Simulation summary

Calculations on W on the Hf site complexed with Ba on the Hf site (W(Hf)–Ba(Hf)) in monoclinic hafnium oxide (charge -2, spin 1, about C1 symmetry, nucleus: O with 2 Hf at 2.05 to 2.07 Å and 1 W at 2.08 Å, 2.08 Å from the atom with the most spin) with HSE yield an isotropic ¹⁷O HFCC of 2.78 MHz, an electron–nuclear dipolar coupling constant T for ¹⁷O (A∥ = A_iso + 2T) of 2.24 MHz, an oxygen-17 quadrupole coupling constant (QCC) of -3.19 MHz, an electric field gradient asymmetry parameter of 0.56, a net unpaired spin inside the atomic Voronoi polyhedron of 0.070 electrons and a PAW-sphere s spin population of the atom of -0.001 electrons.

Calculations on Cr on the Al site (Cr(Al)) in α-alumina in R-3c (charge +1, spin 1, about C1 symmetry, nucleus: O with 1 Cr at 1.85 Å and 3 Al at 1.89 to 2.03 Å, 1.85 Å from the atom with the most spin) with HSE yield an isotropic ¹⁷O HFCC of 2.89 MHz, an electron–nuclear dipolar coupling constant T for ¹⁷O (A∥ = A_iso + 2T) of -3.32 MHz, an oxygen-17 quadrupole coupling constant (QCC) of -2.94 MHz, an electric field gradient asymmetry parameter of 0.79, a net unpaired spin inside the atomic Voronoi polyhedron of 0.009 electrons and a PAW-sphere s spin population of the atom of -0.001 electrons.

With HSE, we obtain for an O-site vacancy complexed with Ge on the Y site (V(O)–Ge(Y)) in cubic yttrium oxide in Ia-3 (charge 0, spin 1/2, on the Y site with 6 O at a mean 2.28 Å, about C1 symmetry, nucleus: O with 1 Ge at 1.92 Å and 3 Y at 2.31 to 2.44 Å, 1.92 Å from the atom with the most spin) (remark: this charge is never the stable one) an isotropic ¹⁷O HFCC of -14.9 MHz, an electron–nuclear dipolar coupling constant T for ¹⁷O (A∥ = A_iso + 2T) of -7.66 MHz, an oxygen-17 quadrupole coupling constant (QCC) of -3.18 MHz, an electric field gradient asymmetry parameter of 0.40, a net unpaired spin inside the atomic Voronoi polyhedron of 0.042 electrons and a PAW-sphere s spin population of the atom of 0.002 electrons.

With r²SCAN on HSE06 geometries, we obtain for an O-site vacancy complexed with P on the Si site (V(O)–P(Si)) in zircon (ZrSiO4) (charge 0, spin 1/2, about Cs symmetry, nucleus: O with 1 P at 1.63 Å and 2 Zr at 2.16 to 2.25 Å, 4.31 Å from the atom with the most spin, mean of 2 alike) (remark: in a test radical the isotropic part was over 25% off the all-electron value) an isotropic ¹⁷O HFCC of -31.2 MHz and an electron–nuclear dipolar coupling constant T for ¹⁷O (A∥ = A_iso + 2T) of -3.47 MHz.

Calculations on Pb on the Zr site (Pb(Zr)) in m-zirconia (charge -1, spin 1/2, about C1 symmetry, nucleus: O with 3 Zr at 2.10 to 2.22 Å and 1 Pb at 2.43 Å, 2.43 Å from the atom with the most spin) with DD-PBE0 on HSE06 geometries (remark: this charge is never the stable one) yield an isotropic ¹⁷O HFCC of -36.8 MHz, an electron–nuclear dipolar coupling constant T for ¹⁷O (A∥ = A_iso + 2T) of -7.73 MHz, an oxygen-17 quadrupole coupling constant (QCC) of -1.38 MHz and a net unpaired spin inside the atomic Voronoi polyhedron of 0.055 electrons.

With DD-PBE0 on HSE06 geometries, we obtain for Ru on the Ge site (Ru(Ge)) in rutile germanium dioxide in P4_2/mnm (charge 0, spin 1, about D2h symmetry, nucleus: O with 2 Ge at 1.88 Å and 1 Ru at 1.95 Å, 1.95 Å from the atom with the most spin, mean of 2 alike) an isotropic ¹⁷O HFCC of 0.31 MHz, an electron–nuclear dipolar coupling constant T for ¹⁷O (A∥ = A_iso + 2T) of -4.76 MHz, an oxygen-17 quadrupole coupling constant (QCC) of 7.27 MHz and a net unpaired spin inside the atomic Voronoi polyhedron of 0.080 electrons.

With PBEsol on HSE06 geometries, we obtain for Se on the O site (Se(O)) in β-gallium oxide in C2/m (charge +3, spin 1/2, on the O site with 3 Ga at a mean 1.91 Å, about C1 symmetry, nucleus: O with 1 Se at 1.78 Å and 2 Ga at 1.96 to 2.21 Å, 1.78 Å from the atom with the most spin) (remark: this charge is never the stable one) an isotropic ¹⁷O HFCC of -6.46 MHz, an electron–nuclear dipolar coupling constant T for ¹⁷O (A∥ = A_iso + 2T) of -15.2 MHz, an oxygen-17 quadrupole coupling constant (QCC) of -8.79 MHz and a net unpaired spin inside the atomic Voronoi polyhedron of 0.086 electrons.

With r²SCAN on HSE06 geometries, we obtain for C on O's site next to C on O's site in HfZrO4 in Pc (polar orthorhombic phase, Hf and Zr in alternate (001) planes, charge +1, spin 1/2, on the O site with 2 Hf and 2 Zr at a mean 2.19 Å and the O site with 2 Hf and 2 Zr at a mean 2.19 Å, about C1 symmetry, nucleus: O with 2 Hf at 2.11 to 2.24 Å and 2 Zr at 2.12 to 2.37 Å, 3.5 Å from the atom with the most spin) (remark: this charge is never the stable one; in a test radical the isotropic part was over 25% off the all-electron value) an isotropic ¹⁷O HFCC of -13.5 MHz and an electron–nuclear dipolar coupling constant T for ¹⁷O (A∥ = A_iso + 2T) of -3.63 MHz.

With DD-PBE0 on HSE06 geometries, we obtain for As on Si's site next to S on O's site in α-quartz SiO2 in P3221 (charge 0, spin 1/2, about C1 symmetry, nucleus: O with 1 Si at 1.62 Å and 1 As at 1.75 Å, 3.03 Å from the atom with the most spin) an isotropic ¹⁷O HFCC of -14.0 MHz, an electron–nuclear dipolar coupling constant T for ¹⁷O (A∥ = A_iso + 2T) of -2.23 MHz, an oxygen-17 quadrupole coupling constant (QCC) of -7.94 MHz and a net unpaired spin inside the atomic Voronoi polyhedron of 0.007 electrons.

With r²SCAN on HSE06 geometries, we obtain for Cu on the Mg site (Cu(Mg)) in rock-salt magnesium oxide (charge +1, spin 1, about Oh symmetry, nucleus: O with 1 Cu at 2.03 Å and 5 Mg at 2.11 to 2.21 Å, 2.03 Å from the atom with the most spin, mean of 6 alike) (remark: in a test radical the isotropic part was over 25% off the all-electron value) an isotropic ¹⁷O HFCC of -24.3 MHz and an electron–nuclear dipolar coupling constant T for ¹⁷O (A∥ = A_iso + 2T) of -13.7 MHz.

With PBEsol on HSE06 geometries, we obtain for Bi on the Sn site (Bi(Sn)) in cassiterite (tin dioxide) (charge 0, spin 1/2, about D2h symmetry, nucleus: O with 2 Sn at 2.05 Å and 1 Bi at 2.18 Å, 2.18 Å from the atom with the most spin, mean of 4 alike) an isotropic ¹⁷O HFCC of -59.2 MHz, an electron–nuclear dipolar coupling constant T for ¹⁷O (A∥ = A_iso + 2T) of -15.0 MHz, an oxygen-17 quadrupole coupling constant (QCC) of 6.68 MHz and a net unpaired spin inside the atomic Voronoi polyhedron of 0.097 electrons.